{"compound": "one In atom on free-standing monolayer 1T-ZrS2 with one S vacancy in the upper face", "method": "rev-vdW-DF2 on r2SCAN+rVV10 geometries", "remark": "the same calculation in r2SCAN+rVV10 missed its lab check; the saddle is unconfirmed", "energy relative to the free atom (at the transition state for passing through) [eV]": 1.01, "energy relative to an adatom on the pristine sheet (at the transition state for passing through) [eV]": 3.49}
{"compound": "single Hf atom on free-standing monolayer 1H-MoS2 with a V_MoS6 vacancy complex (one Mo and its six S neighbours missing)", "method": "RPBE on r2SCAN+rVV10 geometries", "remark": "the same calculation in r2SCAN+rVV10 missed its lab check; may not be converged; the empty opening is metastable", "energy relative to the free atom (at the transition state for passing through) [eV]": -7.80, "energy relative to an adatom on the pristine sheet (at the transition state for passing through) [eV]": -5.86}
{"compound": "Cr atom adsorbed on free-standing graphene containing a divacancy with 4 O-for-C substitutions around its edge", "method": "rev-vdW-DF2 on r2SCAN+rVV10 geometries", "remark": "the same calculation in r2SCAN+rVV10 missed its lab check; may not be converged", "energy relative to the free atom (at the transition state for passing through) [eV]": -0.31, "energy relative to an adatom on the pristine sheet (at the transition state for passing through) [eV]": 0.10}
{"compound": "isolated K atom on substrate-free 1T-SnS2 single layer with a cross-layer S vacancy pair on nearest-neighbour top and bottom sites", "method": "HSE06+rVV10 on r2SCAN+rVV10 geometries", "remark": "the same calculation in r2SCAN+rVV10 missed its lab check; the highest hop lies on one face, not in the crossing", "energy relative to the free atom (at the transition state for passing through) [eV]": -1.12, "energy relative to an adatom on the pristine sheet (at the transition state for passing through) [eV]": 1.45}
{"compound": "Pt single atom on pristine 1H-phase MoSe2 monolayer, free-standing", "method": "RPBE on r2SCAN+rVV10 geometries", "remark": "the same calculation in r2SCAN+rVV10 missed its lab check; the top is a crossing of two electronic states", "energy relative to the free atom (at the transition state for passing through) [eV]": 0.66}
{"compound": "one Au atom on free-standing monolayer 1H-MoS2 with O substituting both S atoms of one column", "method": "RPBE on r2SCAN+rVV10 geometries", "remark": "the same calculation in r2SCAN+rVV10 missed its lab check", "energy relative to the free atom (at the transition state for passing through) [eV]": 6.04, "energy relative to an adatom on the pristine sheet (at the transition state for passing through) [eV]": 6.37}
{"compound": "one Mo atom on free-standing monolayer 1T-PtS2 with two S vacancies, one in each face and as close as they can be", "method": "r2SCAN+rVV10", "remark": "this method missed its lab check; includes a lasting relaxation of the sheet; the empty opening is metastable", "energy relative to the free atom (at the transition state for passing through) [eV]": -3.26, "energy relative to bulk Mo (at the transition state for passing through) [eV]": 2.73, "energy relative to an adatom on the pristine sheet (at the transition state for passing through) [eV]": -1.34}
{"compound": "unsupported single-layer h-BN containing one B monovacancy (V_B) with a single Br atom on it", "method": "HSE06-D3(BJ) on r2SCAN+rVV10 geometries", "remark": "r2SCAN+rVV10 missed the one such barrier measured; partly strain, at r2SCAN+rVV10's lattice constant", "energy relative to the free atom (at the transition state for passing through) [eV]": 0.37, "energy relative to ½ Br2 (at the transition state for passing through) [eV]": 1.52, "energy relative to an adatom on the pristine sheet (at the transition state for passing through) [eV]": 0.80}
{"compound": "one Y atom on free-standing pristine monolayer InSe", "method": "HSE06+rVV10 on r2SCAN+rVV10 geometries", "remark": "the same calculation in r2SCAN+rVV10 missed its lab check; may not be converged", "energy relative to the free atom (at the transition state for passing through) [eV]": -2.17}
{"compound": "lone Ti atom on a substrate-free pristine InSe single layer", "method": "r2SCAN+rVV10", "remark": "this method missed its lab check; the highest hop lies on one face, not in the crossing", "energy relative to the free atom (at the transition state for passing through) [eV]": -1.54, "energy relative to bulk Ti (at the transition state for passing through) [eV]": 3.34}
{"compound": "one W atom on free-standing monolayer 1H-MoS2 with Nb in place of one Mo", "method": "r2SCAN+rVV10", "remark": "this method missed its lab check; the path crosses beside the opening", "energy relative to the free atom (at the transition state for passing through) [eV]": -1.46, "energy relative to bulk W (at the transition state for passing through) [eV]": 6.90, "energy relative to an adatom on the pristine sheet (at the transition state for passing through) [eV]": 0.47}
{"compound": "one Cr atom on suspended single-layer 1H-MoS2 with one O substituting for S on the upper side", "method": "r2SCAN+rVV10", "remark": "this method missed its lab check; the path crosses beside the opening", "energy relative to the free atom (at the transition state for passing through) [eV]": 1.71, "energy relative to bulk Cr (at the transition state for passing through) [eV]": 5.45, "energy relative to an adatom on the pristine sheet (at the transition state for passing through) [eV]": 3.08}